Simulation summary

SevenNet-l3i5 (machine-learned potential) run on In2SbAsSn2S2 [Pm] finished: enthalpy of mixing ΔH_mix from the R3m end members InSbSnS and InAsSnS = -0.718 meV/atom